DFT results

Within r2SCAN meta-GGA, c-Ge (Fd-3m) at a substitutional Te doping level of 2.0×10²⁰ cm⁻³ (atomic fraction 0.463%) (neutral dopants arranged periodically, cell fixed to the undoped r2SCAN cell) (remark: not checked against measurements) is found to have a calculated change in the band gap from the dopants' lattice strain alone of -0.018 eV.

diamond (Fd-3m) with N on 1.56% of the C sites (2.8×10²¹ cm⁻³) (periodic array of neutral dopants, at the undoped r2SCAN lattice, site symmetry 3m) was studied in r2SCAN meta-GGA (remark: not checked against measurements), where its calculated change in the band gap from the dopants' lattice strain alone equals -0.010 eV.

Si (Fd-3m) with Ge on 0.463% of the Si sites (2.3×10²⁰ cm⁻³) (periodic array of neutral dopants, at the undoped r2SCAN lattice) was studied in r2SCAN meta-GGA (remark: not checked against measurements; the relaxation didn't fully converge), where its calculated change in the band gap from the dopants' lattice strain alone equals 0.001 eV.

Within r2SCAN meta-GGA, Si (Fd-3m) with N on 0.781% of the Si sites (3.9×10²⁰ cm⁻³) (periodic array of neutral dopants, at the undoped r2SCAN lattice, site symmetry 3m) (remark: not checked against measurements; another form is close in energy, and other methods may prefer it) is found to have a calculated change in the band gap from the dopants' lattice strain alone of -0.012 eV.

Si (Fd-3m) with Te on 3.12% of the Si sites (1.5×10²¹ cm⁻³) (periodic array of neutral dopants, at the undoped r2SCAN lattice) was studied in r2SCAN meta-GGA (remark: not checked against measurements), where its calculated change in the band gap from the dopants' lattice strain alone equals 0.027 eV.

Within r2SCAN meta-GGA, crystalline GaAs (F-43m) containing 6.25 O_As impurities per hundred As sites (1.4×10²¹ cm⁻³) (neutral dopants arranged periodically, cell fixed to the undoped r2SCAN cell) (remark: not checked against measurements) is found to have a calculated change in the band gap from the dopants' lattice strain alone of 0.220 eV.

Within r2SCAN meta-GGA, c-Si (Fd-3m) at a substitutional Ge doping level of 9.2×10²⁰ cm⁻³ (atomic fraction 1.85%) (neutral dopants arranged periodically, cell fixed to the undoped r2SCAN cell) (remark: not checked against measurements) is found to have a calculated change in the band gap from the dopants' lattice strain alone of 0.004 eV.

c-Si (Fd-3m) at a substitutional Sn doping level of 9.2×10²⁰ cm⁻³ (atomic fraction 1.85%) (neutral dopants arranged periodically, cell fixed to the undoped r2SCAN cell) was studied in r2SCAN meta-GGA (remark: not checked against measurements), where its calculated change in the band gap from the dopants' lattice strain alone equals 0.019 eV.

Within r2SCAN meta-GGA, C-doped Ge (Fd-3m, 3.12 at.% substitutional C, 1.4×10²¹ cm⁻³) (neutral dopants arranged periodically, cell fixed to the undoped r2SCAN cell) (remark: not checked against measurements) is found to have a calculated change in the band gap from the dopants' lattice strain alone of 0.118 eV.

c-Ge (Fd-3m) at a substitutional Pb doping level of 6.8×10²⁰ cm⁻³ (atomic fraction 1.56%) (neutral dopants arranged periodically, cell fixed to the undoped r2SCAN cell) was studied in r2SCAN meta-GGA (remark: not checked against measurements), where its calculated change in the band gap from the dopants' lattice strain alone equals -0.035 eV.

Within r2SCAN meta-GGA, c-Ge (Fd-3m) at a substitutional Te doping level of 8.1×10²⁰ cm⁻³ (atomic fraction 1.85%) (neutral dopants arranged periodically, cell fixed to the undoped r2SCAN cell) (remark: not checked against measurements; rough, as the carriers share unlike valleys) is found to have a calculated change in the band gap from the dopants' lattice strain alone of -0.060 eV.

Si-substituted GaAs (F-43m, 3.12% Si occupancy on the As site, 6.9×10²⁰ cm⁻³) (neutral dopants arranged periodically, cell fixed to the undoped r2SCAN cell) was studied in r2SCAN meta-GGA (remark: not checked against measurements), where its calculated change in the band gap from the dopants' lattice strain alone equals 0.008 eV.